* monoclinic Co₂Ti₂SiGe (#6), Pm order with 58% unlike pairs: HSE (remark: doubtful: it includes the strain energy of another functional's geometry) energy relative to the Pmc21 order with 25% unlike pairs -0.913 meV/atom